Compound	Space group	Theory	Result
monoclinic Cs6V2O7	P2_1/c, No. 14	PBE+U	ΔEf -2.07 eV/atom
triclinic Cs2SiTe4	P-1, No. 2	PBE+D3(BJ)	calculated Eg^dir 1.253 eV